First-principles data

Mo (molybdenum) [Im-3m], ordered alloy formed by replacing 1 out of every 16 Mo atoms with Ca, Mo15Ca cell in Pm-3m, no net charge by DFT (r2SCAN) (remark: good to about 1 Å³) => volume difference from the pure host crystal per calcium atom 5.5 Å3